DFT-PBEsol run on LaPd2O4 [I4_1/a], neutral vacant lanthanum site, 28-atom host supercell finished: near-Fermi-level density of states (DOS, window half-width ≈ 0.4 eV) = 0.722 states/eV per atom
DFT-PBEsol run on LaGa3Al [I4mm] finished: near-Fermi-level density of states (DOS, window half-width ≈ 0.4 eV) = 0.413 states/eV per atom
DFT-r2SCAN run on V5Se4 [I4/m], copper substituting for vanadium (7-fold site), 1 in every 15 substituted finished: near-Fermi-level density of states (DOS, window half-width ≈ 0.4 eV) = 0.680 states/eV per atom
HISS run on PdAl3 [P2_1/m] finished: near-Fermi-level density of states (DOS, window half-width ≈ 0.4 eV) = 0.202 states/eV per atom